* Si<sub>0.9</sub>Ga<sub>0.1</sub>O<sub>1.67</sub>N<sub>0.19</sub>/4H-SiC: dielectric-dependent PBE0 (remark: a learned potential made the glass) computed dielectric film band gap (E<sub>g</sub>) 8.171 eV
* amorphous Y0.6Al0.4O1.5 on InGaAs2: dielectric-dependent PBE0 (remark: a learned potential made the glass; this method failed its lab check) computed dielectric film band gap (E<sub>g</sub>) 6.206 eV
* Hf<sub>2</sub>Tb<sub>2</sub>O<sub>7</sub>/1L MoS<sub>2</sub>: dielectric-dependent PBE0 (remark: a learned potential made the glass; this method failed its lab check; 4f levels left out) computed dielectric film band gap (E<sub>g</sub>) 6.013 eV
* amorphous Si0.6Sc0.4O1.8 on Si3Ge: dielectric-dependent PBE0 (remark: a learned potential made the glass; this method failed its lab check) computed dielectric film band gap (E<sub>g</sub>) 7.853 eV
* B<sub>0.8</sub>Sc<sub>0.2</sub>O<sub>1.5</sub>/Ge: dielectric-dependent PBE0 (remark: a learned potential made the glass; this method failed its lab check) computed dielectric film band gap (E<sub>g</sub>) 8.784 eV
* Sm<sub>0.8</sub>Sc<sub>0.2</sub>O<sub>1.5</sub>/4H-SiC: dielectric-dependent PBE0 (remark: a learned potential made the glass; 4f levels left out) computed dielectric film band gap (E<sub>g</sub>) 5.462 eV
* Hf<sub>0.7</sub>Ga<sub>0.3</sub>O<sub>1.59</sub>N<sub>0.18</sub>/GaN: dielectric-dependent PBE0 (remark: a learned potential made the glass) computed dielectric film band gap (E<sub>g</sub>) 5.151 eV
* Mg<sub>0.8</sub>Sc<sub>0.2</sub>O<sub>1.1</sub>/GaN: dielectric-dependent PBE0 (remark: a learned potential made the glass) computed dielectric film band gap (E<sub>g</sub>) 5.826 eV